r2SCAN molecular dynamics run on Si0.5Ge0.5(100)-p(2×2) (clean, buckled dimers), recoil ejection of Ge from the surface, Ge launched straight out along the surface normal, E_recoil = 9.73 eV, 3×Ge-Ge + 1×Ge-Si bonds, 1.50 Å under the highest atom, A = 1.22 nm², T = 0 K, one run finished: magnetic moment within the Ge's atomic spheres (at 10.19 fs) = 0.00 μB, magnetic moment within the Ge's atomic spheres (at 21.73 fs) = 0.00 μB, magnetic moment within the Ge's atomic spheres (at 34.34 fs) = 0.00 μB, magnetic moment within the Ge's atomic spheres (at 45.49 fs) = 0.14 μB, magnetic moment within the Ge's atomic spheres (at 59.56 fs) = 0.07 μB, magnetic moment within the Ge's atomic spheres (at 74.88 fs) = 0.18 μB